Calculated properties

Calculations on a neutral Pd vacancy (site 2 of 2) in Pt12Pd3Ga [P4/mmm] (32-atom cell) with r2SCAN meta-GGA yield a mean outward displacement of first-shell atoms from the defect site of -0.047 Å and a maximum change in position of a host atom of 0.081 Å. Calculations on the neutral Pb vacancy (V_Pb) (site 2 of 6) in Pb2SSe [Cm] (36-atom cell) with r2SCAN meta-GGA yield a mean outward displacement of first-shell atoms from the defect site of 0.129 Å and a maximum change in position of a host atom of 0.184 Å.